{"formula": "gibbsite (aluminum hydroxide)", "xc": "r2SCAN", "r2SCAN gap without the coupling [eV]": 6.13}
{"formula": "CsSr2NpO5", "sg": "Immm", "xc": "r2SCAN", "nearest neighbours (Np–O) [Å]": 2.12, "nearest neighbours (Sr–O) [Å]": 2.44, "nearest neighbours (Cs–O) [Å]": 3.23}